Computed values

Calculations on the etch step (*O)3TiF + H2O(g) → (*O)2TiF(OH)···*OH (H2O adding across the Ti-O back bond; Ti in place of the reacting Si atom) on OH-terminated SiO2(101) (α-cristobalite, single silanols, 4.9 OH nm⁻²) (1.63 nm² supercell) with r²SCAN+rVV10 yield a length of the newly formed Ti–O bond in the product of 1.87 angstrom and a length of the newly formed O–H bond in the product of 0.98 angstrom.
Calculations on the reaction BuSH → SH* + C4H9* (BuSH = butanethiol) on clean Ta(110) (1.23 nm² surface unit cell) with optB88-vdW//r²SCAN+rVV10 (remark: r2SCAN+rVV10 missed its lab check on barriers; a lower path may exist) yield an activation energy Ea referenced to the adsorbed state of 0.62 eV and an apparent barrier (transition state vs. separated reactants) of -1.15 eV.
Calculations on the reaction O-H* + Hf(NMe2)4 → O-Hf(NMe2)3* + HNMe2 (Hf(NMe2)4 = tetrakis(dimethylamido)hafnium) at a full inhibitor layer of methanesulfonic acid (bound by MeSO3H + OH* → CH3SO3* + H2O; 4.2 per nm²), less one molecule per cell, on amorphous HfO2 with 6.7 OH per 100 Å² of surface (1.19 nm² surface unit cell) with optB88-vdW//r²SCAN+rVV10 (remark: not checked against measurements; one patch of a glass that a learned potential made; the reference layer relaxed to a lower form; the separated products may be too high) yield a net reaction energy with reactants and products at infinite separation of -1.01 eV.
With r²SCAN with HSE06 band edges + a polaron self-interaction correction, we obtain for a substitutional B impurity at the Si site (BSi) in α-Si3N4 (at the 6c position, 4 × N at ⟨d⟩ = 1.73 Å, under the growth limit most favourable to the dopant (Δμ_B = -1.72 eV, Δμ_Si = -1.6 eV, zero = pure element)) (remark: not checked against measurements) a defect formation energy at the valence band maximum (q = 0) of 3.04 eV.
Calculations on gaseous RuCl3 (at 10 Pa with 100 Pa N2 as the bath gas) with unimolecular rate theory on CCSD(T)//PBE0-D3(BJ) (remark: the same calculation in ωB97M-V missed its lab check on main-group rates; the program warned about an electronic state; spin-orbit coupling is treated only roughly) yield a lg(k_upper / s⁻¹) at 100 °C, one-step unimolecular decomposition, sum over channels of -15.9, a lg(k_upper / s⁻¹) at 200 °C, one-step unimolecular decomposition, sum over channels of -10.2, a lg(k_upper / s⁻¹) at 300 °C, one-step unimolecular decomposition, sum over channels of -6.5, a lg(k_upper / s⁻¹) at 400 °C, one-step unimolecular decomposition, sum over channels of -4.0 and a temperature giving an upper bound of 0.01 s⁻¹ on the total first-order rate constant for one-step unimolecular decomposition of 510 °C.
Calculations on an O vacancy with added H near the interface of orthorhombic Hf0.5Zr0.5O2(100) on amorphous SiO2 (in orthorhombic Hf0.5Zr0.5O2, 0.3 Å from interface 1) with TASK (remark: one site in one model; the passivant doesn't stay bonded at the defect; includes a wider rearrangement of the stack; its depth differs with its charge; the same calculation in HSE06 missed its lab check) yield a Fermi energy, from the orthorhombic Hf0.5Zr0.5O2 VBM, at which charge states +3 and +1 are equally stable of 2.96 eV.
Calculations on the aqueous equilibrium [Sb(OH)4]⁻ + C4H6O6 ⇌ [Sb(C4H3O6)(OH)]⁻ + 3 H2O (ligand, in any protonation state: L-tartrate) with DLPNO-CCSD(T)/CBS//B3LYP-D4 plus ωB97M-V/SMD solvation with no outer waters (remark: not checked against measurements, and ωB97M-V/SMD's mean absolute error on binding constants is 8.1 log units) yield a log K at 25 °C of 17.6.
With r²SCAN on r²SCAN+rVV10 geometries, we obtain for an isolated slab with 2 metal-atom layers built from bulk Fm-3m ZrO2 in the (111) orientation (bare slab, symmetry preserved) (remark: not checked against measurements; keeps its phase only while its symmetry is held) an E_surf (mean of both faces) of 1.0 J m⁻², a ΔE vs. bulk monoclinic (P21/c) of 869.4 meV per cation and an abs. face-to-face vacuum-level offset of 0.00 eV.
Calculations on the F⁻-assisted hydrolysis of the Si–Si bond in the silicon cluster model SiH(SiH3)2-SiH3 in aqueous solution (explicit solvation by 3 further H2O, 1 mol dm⁻³ etchant, by an associative mechanism) with r²SCAN-D4/SMD//B3LYP-D4 (remark: this method missed its lab check) yield a Gibbs free energy of the product complex relative to the separated reactants at 25 °C of -21.1 kJ/mol.
Calculations on Pca2₁ HfO2 with 6.25% Dy on cation sites, compensated by vacancies on 1.56% of O sites (fully relaxed (zero stress), one Hf30Dy2O63 SQS realization, single ferroelectric domain, Voigt axes 1 ∥ long lattice vector and 3 ∥ P counted from fluorite) with r²SCAN+rVV10 (remark: not checked against measurements) yield an elastic stiffness C44 of 92 GPa, an elastic stiffness C55 of 86 GPa and an elastic stiffness C66 of 125 GPa.
With LAK, we obtain for Nb [Im-3m] (remark: not checked against measurements) a product of bulk resistivity and electron mean free path, ρ₀λ, for constant mean free path of 4.02 ×10⁻¹⁶ Ω m².
With HSE06, we obtain for a substitutional Pt impurity at the Si site (PtSi) in zinc-blende SiGe (ordered alloy, lowest-energy configuration for each charge state) (remark: the same atoms are lower as another defect; the spin is unsure; not checked against measurements) an ε(+1/0) − E_VBM at ΔV/V = -1.5% (hydrostatic) of 0.250 eV, an ε(+1/0) − E_VBM at ΔV/V = +1.5% (hydrostatic) of 0.263 eV, a (+1/0) transition level above the valence band maximum under +2% biaxial (001) in-plane strain, for the lowest-energy orientation of 0.033 eV, an ε(+1/0) − E_VBM for the lowest-energy orientation under [110] uniaxial stress at -1% strain of 0.135 eV and an ε(+1/0) − E_VBM for the lowest-energy orientation under [110] uniaxial stress at +1% strain of 0.206 eV.